## NiPt2Ag [R-3m, #166]
r²SCAN results
resistivity times mean free path along worst axis: 12.3 ×10⁻¹⁶ Ω m²
spin polarisation of current: 12 %

## Ta3Fe8Ga [P3m1, #156]
r²SCAN results
net magnetic moment: 1.3 μB per atom